Calculated properties

compound  system  functional  remark  d$_{min}$(O-Ru) [Å]  Q$_{Bader}$ of solute O [e]  atomic volume of the O solute (Voronoi) [Å³]
O atom in an interstitial site of the asymmetric 77° (9 $\bar{5}$ $\bar{4}$ $\bar{3}$)/($\bar{3}$ 8 $\bar{5}$ $\bar{7}$) GB in hcp Ru  number 35 of 116 candidate sites, most stable first, ranked by a machine-learned force field, solute areal density 1.09 nm⁻²  r2SCAN  the solute changed the boundary's structure; it moved off that site as it relaxed  1.98  -0.95  11.3